Computed values

Crystal; Space group; Case; Functional; Result
KBiC2O6; C2/c; -; r2SCAN shifted to the HSE06 gap+SOC; "refractive index n for 589 nm light polarised at 20° to the c axis 1.74; RI at 589 nm (along b) 1.88; refractive index for 589 nm light polarised at an angle of 44° to the a-axis 1.88"
AgNiBaP; P4/nmm; -; DFT (r2SCAN); "imaginary dielectric function ε_2 (interband only) at 3 eV 5.4; imaginary dielectric function ε_2 (interband only) at 5 eV 4.8"
GaCu3La2; Pmm2; -; DFT (r2SCAN); volume 21.4 A^3/atom
Pd6CaSb; P4/mmm; -; DFT (r2SCAN); bulk modulus B 130 GPa
Zn3Ag2Mg; C2/m; -; DFT (r2SCAN); "bare Drude plasma energy 7.79 eV; lowest bare plasma energy over all polarisations 7.35 eV; position of the lowest plasmon resonance 9.95 eV; −ε_1/ε_2 at 633 nm 1.1; solar absorptance of an opaque sample 20 %; luminous transmittance T_lum for a 10 nm thin film 19 %"
TlKO; C2/m; -; DFT (r2SCAN); "m_dh* 2.9 m0; effective DOS N_v (T = 300 K) 1.2e+20 cm^-3; energy separation between the two highest valence bands 0.89 eV"
Cu3(PO4)2; P21/c; -; r2SCAN+U; "number of electrons in occupied 3d states per Cu atom 9.2; VBM-referenced center of mass of the occupied Cu 3d partial DOS -3.21 eV; number of electrons in occupied 3p states per P atom 1.1; VBM-referenced center of mass of the occupied P 3p partial DOS -5.37 eV; number of electrons in occupied 2p states per O atom 5.1; VBM-referenced center of mass of the occupied O 2p partial DOS -3.21 eV"
lead sulphite (PbSO3); Pnma; -; DFT (r2SCAN); "C11 75.3 GPa; C12 51.5 GPa; C13 43.6 GPa; C22 102 GPa; C23 32.5 GPa; C33 101 GPa"
VBiAgO5; P-1; -; DFT (r2SCAN); "shear modulus 25.0 GPa; Young modulus 65.6 GPa; lateral contraction ratio ν 0.31; calculated density 6.40 g/cc; bulk modulus 56.5 GPa; universal elastic anisotropy (A_U) 1.8"
Sn2Ag5Sr; Immm; -; DFT (r2SCAN); "small-sphere absorption in water over the 400–700 nm range 27 μm²/μm³; small-sphere absorption in water over the 700–1350 nm range 5.6 μm²/μm³"
Ti6Cr2O15; P-1; -; r2SCAN+U; "mean Bader atomic volume of chromium 7.7 Å3; mean Bader atomic volume of titanium 6.8 Å3; mean Bader atomic volume of oxygen 12.1 Å3"
Ta5Mo4; P-3m1; -; DFT (r2SCAN); "average net Bader charge per Ta atom 0.45 e; average net Bader charge per Mo atom -0.57 e"
C12H8CuIN4; P-1; -; r2SCAN+rVV10; "modulus of the iodine nuclear quadrupole coupling e²Qq/h 508 MHz; frequency of the uppermost I NQR line 148 MHz"
silver(II) trifluoromethanesulfonate (AgC2S2O6F6); P-1; -; r2SCAN+rVV10; largest local spin moment inside an integration sphere 0.48 μB
TlBi2O4Cl; P4/mmm; -; DFT (r2SCAN); ΔE_f -1.20 eV per atom
Co5Fe2Si; Pbam; -; DFT (r2SCAN); "Fe-3d N(E_F) per eV per Fe atom 0.26; Co-3d N(E_F) per eV per Co atom 0.59; Si-3p N(E_F) per eV per Si atom 0.23"
Sc3RhGaAl2Si2; Amm2; -; DFT (r2SCAN); "C11 217 GPa; C12 73.0 GPa; C13 78.4 GPa; C22 215 GPa; C23 58.3 GPa; C33 211 GPa"
Sn2IrCoTa2; Pm; 119Sn Mössbauer spectrum; DFT (r2SCAN); mean isomer shift δ with respect to CaSnO3 or SnO2 1.34 mm/s
NbSeO5; P1; -; r2SCAN+rVV10; "bandgap pressure coefficient α_P -38.2 meV/GPa; theoretical band-gap deformation potential dE_g/d ln V 1.48 eV; theoretical volume deformation potential of the minimum direct band gap 1.97 eV; bulk modulus 38.7 GPa"
Ti2CAs; R3m; -; DFT (r2SCAN); mean imaginary dielectric constant ε₂ due to interband transitions at wavelengths of 800 to 2500 nm 24
Ti11BaO20; P-1; -; r2SCAN+U; "main component V_zz of the EFG tensor at Ba -6.19 ×10²¹ V/m²; Ba-site field-gradient asymmetry parameter 0.73; modulus of the barium nuclear quadrupole coupling e²Qq/h 35.3 MHz; frequency of the uppermost Ba NQR line 19.2 MHz"
strontium cobalt tungstate (Sr2CoWO6); C2/m; -; r2SCAN+U; calculated density 6.83 g/cc
Pt4Rh7Ru; P-3m1; 99Ru Mössbauer spectrum; DFT (r2SCAN); "isomer shift at Ru nuclei with respect to a metallic Ru absorber -0.02 mm/s; e²qQ for Ru 0.06 mm/s; main component V_zz of the EFG tensor at Ru 0.81 ×10²¹ V/m²; Ru-site field-gradient asymmetry parameter 0.00"
Y2Pd3PtGa4; P-4m2; -; DFT (r2SCAN); "bare plasma frequency ω_pl 4.59 eV; r.m.s. Fermi speed 4.92 ×10⁵ m/s; figure of merit ρ_0λ 12.8 ×10⁻¹⁶ Ω m²; minimum plasma frequency 3.31 eV; maximum plasma frequency 5.11 eV; ρ × λ (best axis) 10.2 ×10⁻¹⁶ Ω m²"